With the study of adsorption in HSE06+D4 (starting from r2SCAN's structures), we obtain for the (001) surface of tetragonal BaO2 [I4/mmm] (slab: large) a HSE06+D4 adsorption energy of fluorine of 1.176 eV. With the study of adsorption in HSE06+D4 (starting from r2SCAN's structures), we obtain for the (110) surface of SrCa3O4 [Pm-3m] a HSE06+D4 adsorption energy of fluorine of 0.202 eV. With the study of adsorption in HSE06+D4 (starting from r2SCAN's structures), we obtain for the (001) surface of tetragonal C3A [I4/mmm, No. 139] a HSE06+D4 adsorption energy of fluorine of 1.546 eV. Calculations on the (001) surface of tetragonal Ba₃Y₂O₆ [I4/mmm, No. 139] with the study of adsorption in HSE06+D4 (starting from r2SCAN's structures) yield a HSE06+D4 adsorption energy of fluorine of 0.582 eV. Calculations on the (001) surface of Ruddlesden-Popper SrLa₂Al₂O₇ with the study of adsorption in HSE06+D4 (starting from r2SCAN's structures) yield a HSE06+D4 adsorption energy of fluorine of 0.786 eV. Calculations on the (10-14) surface of MgCdO2 [R-3m] with the study of adsorption in HSE06+D4 (starting from r2SCAN's structures) yield a HSE06+D4 adsorption energy of fluorine of 1.722 eV. Calculations on the (110) surface of Sr2La2O5 [Cmcm] with the study of adsorption in HSE06+D4 (starting from r2SCAN's structures) yield a HSE06+D4 adsorption energy of fluorine of 0.255 eV. Calculations on the (110) surface of rock salt calcia [Fm3̄m, No. 225] with the study of adsorption in HSE06+D4 (starting from r2SCAN's structures) yield a HSE06+D4 adsorption energy of fluorine of 0.448 eV. With the study of adsorption in HSE06+D4 (starting from r2SCAN's structures), we obtain for the (001) surface of orthorhombic Ba₂InGaO₅ [Imma, No. 74] a HSE06+D4 adsorption energy of fluorine of -0.037 eV. With the study of adsorption in HSE06+D4 (starting from r2SCAN's structures), we obtain for the (101̄0) surface of hexagonal Zn₄InGaO₇ [P6₃/mmc, No. 194] a HSE06+D4 adsorption energy of fluorine of 1.312 eV. With the study of adsorption in HSE06+D4 (starting from r2SCAN's structures), we obtain for the (100) surface of orthorhombic calcium scandium oxide [Pnma, No. 62] a HSE06+D4 adsorption energy of fluorine of 0.353 eV. Calculations on the (101̄) surface of monoclinic SrCa(O₂)₂ [C2, No. 5] with the study of adsorption in HSE06+D4 (starting from r2SCAN's structures) yield a HSE06+D4 adsorption energy of fluorine of 0.62 eV.